Simulation summary

compound	symmetry	theory	remark	formation energy from the elements [eV atom⁻¹]
KZn2Ga	F-43m	r2SCAN meta-GGA	-	0.31
PbSb2Te4	I-4m2	DFT (PBEsol)	-	-0.07
PdNiZnAg	Cm	DFT (PBE)	-	-0.08
ZrSnO4	Pc	DFT (PBEsol)	-	-2.62
Ti2WCN2	Imm2	DFT-LDA	doubtful: it includes the strain energy of another functional's geometry	-1.30
NaLiNb2O6	R3	r2SCAN meta-GGA	doubtful: it includes the strain energy of another functional's geometry	-2.77
BaMnPbSb	Imm2	DFT (PBE)	-	-0.30
CsCuF2	R-3m	r²SCAN+D3(BJ)	doubtful: it includes the strain energy of another functional's geometry	-1.79
Ta3Co3Ge2Si	P-6	DFT (PBE)	-	-0.38
Pt3Zn3Sb2	Pmm2	WC	doubtful: it includes the strain energy of another functional's geometry	-0.19
ScAl2P3	P-6m2	DFT (PBE)	doubtful: it includes the strain energy of another functional's geometry	-0.70
NbTi3Si2Ge2	Pmmm	DFT (PBEsol)	-	-0.51